Computed values

We ran HSE06 (partly with r2SCAN force constants) + T-matrix and Boltzmann transport on Na on Si's site in 4H-SiC (P63mc) (4H polytype, quasi-cubic (k) Si site, charge -3, no free-carrier scattering, 1e20 defects/cm³) (remark: the same calculation in r2SCAN missed its lab check on dopants that give free carriers; the defect's scattering is probably a little low; from a small supercell, whose images affect the defect strongly) and found that its κL (⊥ c, 300 K) is 247 W/(m·K) and its c-axis lattice thermal conductivity κL at 300 K is 211 W/(m·K).